First-principles data

1. calcite-type InBO3 (10-14): band alignment (HSE06, as a correction to r2SCAN+rVV10) limiting barrier from CdTe by HSE06 0.50 eV, barrier for holes from CdTe by HSE06 at the most stable face 2.71 eV, barrier for electrons from CdTe by HSE06 at the most stable face 0.50 eV
2. ZnSiAsP (110) in No. 24: band alignment (HSE06, as a correction to r2SCAN+rVV10) limiting barrier from CdTe by HSE06 -0.10 eV, barrier for holes from CdTe by HSE06 at the most stable face -0.10 eV, barrier for electrons from CdTe by HSE06 at the most stable face 0.32 eV
3. InGaSe3 (11-20) in No. 169: band alignment (HSE06, as a correction to r2SCAN+rVV10) (remark: about 0.3 eV more on a face of like energy) limiting barrier from CdTe by HSE06 0.05 eV, barrier for electrons from CdTe by HSE06 at the most stable face 0.05 eV